[DFT-r2SCAN] cubic MoTi2Zn (Fm-3m): cell volume per atom = 15.5 Å³ per atom
[r2SCAN+rVV10] rhombohedral Co3Te8 (R-3): cell volume per atom = 23.0 Å³ per atom
[DFT-r2SCAN] triclinic Al2CaMg3Na2S8 (P1): cell volume per atom = 23.7 Å³ per atom
[DFT-PBEsol] tetragonal AlInRh4Sc2 (P4/mmm): cell volume per atom = 15.3 Å³ per atom
[DFT-r2SCAN] tetragonal FNNb (I41md): cell volume per atom = 14.6 Å³ per atom
[DFT-r2SCAN] orthorhombic LaNaO6SrZn3 (P212121): cell volume per atom = 13.3 Å³ per atom
[DFT-r2SCAN] tetragonal BeNb5Zn2 (I4/mcm): cell volume per atom = 15.9 Å³ per atom
[DFT-HSE06] tetragonal Ba8HfO24Ti7 (I4mm): cell volume per atom = 13.1 Å³ per atom
[r2SCAN+U] tetragonal Be2CuO3 (P42/mmc): cell volume per atom = 8.1 Å³ per atom
[DFT-r2SCAN] tetragonal Nb4Zr (I4/m): cell volume per atom = 19.0 Å³ per atom
[DFT-r2SCAN] orthorhombic O6RbTaTe (Imma): cell volume per atom = 15.1 Å³ per atom
[DFT-r2SCAN] Mn2Fe3Ga3 (Pmmm): cell volume per atom = 12.9 Å³ per atom